Formula	Space group	Functional	Poisson's ratio (Voigt–Reuss–Hill average)	Longitudinal sound velocity v<sub>l</sub> (polycrystalline) [km/s]	Shear sound speed (polycrystalline) [km/s]	Debye temperature from elastic constants [K]
cubic FeGa<sub>4</sub>	Im-3m	MACE-MPA-0 (machine-learned potential)	0.220	5.157	3.091	398.4